Calculated properties

- hydroxylated monoclinic ZrO2(-111), with 4.5 bridging OH per nm², Zr atom (in C5H5Zr; bonded to 5 C, and to 3 O of the surface) of the adsorbed product of the step O-H* + (O)2Zr(C5H5)(NMe2)* → (O)3Zr(C5H5)* + HNMe2 (earlier: ZrCp(NMe2)3 binds at O-H and loses NMe2 as HNMe2, then the grafted group loses NMe2 as HNMe2 to another O-H), coverage 0.75 per nm²: r2SCAN+rVV10 (remark: the product may have lower forms) min. Zr-C bond distance 2.54 Å, d$_{max}$(Zr–C) 2.60 Å, distance from Zr to the nearest surface O atom 1.90 Å, d$_{max}$(Zr–O_surf) 2.06 Å, vertical distance above the highest heavy atom of the adsorbate-free surface 0.8 Å